{"formula": "Ag₃P₆Si₃Sn₂", "sg": "I-43m, No. 217", "xc": "r²SCAN", "shear modulus [GPa]": 39.0, "E [GPa]": 99.8, "Poisson's coefficient ν": 0.28, "density [g/cm³]": 4.90, "bulk modulus [GPa]": 76.2, "universal anisotropy index A^U": 0.67}
{"formula": "V3Ni4Si4", "sg": "Immm", "xc": "r²SCAN", "minimum nickel–silicon bond distance d_min [angstrom]": 2.21, "minimum vanadium–silicon bond distance d_min [angstrom]": 2.59}
{"formula": "MnInCrSe3", "sg": "Cmcm", "xc": "r²SCAN", "ΔEf [eV/atom]": -0.69}
{"formula": "Bi₃K₃PuS₈", "sg": "R-3m, No. 166", "xc": "r²SCAN+rVV10", "me* (∥ ab) [m_e]": 16, "electron effective mass along c [m_e]": 7.2}
{"formula": "MgNb₂Ru₃", "sg": "P4/mmm, No. 123", "xc": "r²SCAN", "real permittivity ε′ at 633 nm": 16, "imaginary relative permittivity (2nk) at 633 nm": 31}
{"formula": "Ir₂Rh₃V₃", "sg": "Immm, No. 71", "case": "193Ir nuclear gamma resonance (NGR) spectrum", "xc": "r²SCAN", "δ(Ir) relative to metallic Ir [mm/s]": 1.10}
{"formula": "Cl₄FeNa₂", "sg": "Pbam, No. 55", "xc": "r²SCAN+U", "ΔEf [eV/atom]": -1.71}
{"formula": "CGa₂Ru₂Y", "sg": "P4/mmm, No. 123", "xc": "r²SCAN", "average volume per atom [Å3/atom]": 15.2}